First-principles data

## InGa7Te2Se6 (P1), Sb-for-Te substitution (SbTe) (next to 1 Ga and 2 In), sublattice concentration 1/4
PBEsol+D3(BJ) results
remark: doubtful: it includes the strain energy of another functional's geometry
substitution energy: 0.98 eV

## TiRh2Al3 (P4/mmm), (1 1 0) surface, 6.2 Å slab
hybrid DFT (HSE06) results
density of states within about 0.2 eV of the Fermi level: 0.672 states/eV per atom

## Sn2Ge3SeTe4 (R3m)
MACE-MPA-0 (machine-learned potential) results
energy of formation: -0.21 eV per atom

## Mg3Ga, (111)-oriented film, thickness of about 12 Å, with substitution of the outermost Ga by Al
hybrid DFT (HSE06) results
remark: doubtful
density of states within about 0.2 eV of the Fermi level: 0.311 states/eV per atom